DFT results

formula; system; functional; remark; result
clean (10-10) surface of wurtzite ZnO; O atom (bonded to Mo) of intact adsorbed MoO2Cl2, coverage 0.75 per nm²; r²SCAN+rVV10; "partly dissociated, with a bond stretched by over 18%; at best metastable, as a reacted form is lower"; "r(O-Mo) 1.67 Å; height z (z = 0 at the top heavy atom of the adsorbate-free surface) 2.8 Å"
hydroxylated m-HfO2(001) at a bridging OH coverage of 7.6 nm⁻²; O atom (bonded to Mo, and to Hf of the surface) of intact adsorbed MoO2Cl2, coverage 0.95 per nm²; r²SCAN+rVV10; -; "r(O-Mo) 1.75 Å; O–Hf(surf) bond length 2.29 Å; height z (z = 0 at the top heavy atom of the adsorbate-free surface) 1.1 Å"